Calculated properties

C26H26S2 (#2), at 3 GPa | r²SCAN+rVV10 (remark: doubtful) | electron effective mass 2.28 electron masses
AlB4N5 (#44) | DFT (PBEsol) (remark: doubtful) | electron effective mass 0.40 electron masses
BiS2 (C2/m) | rev-vdW-DF2 | electron effective mass 0.37 electron masses
Ca2BiNbO6 (C2/m), -3% uniaxial strain along [010] | hybrid DFT (HSE06) (remark: doubtful) | electron effective mass 0.48 electron masses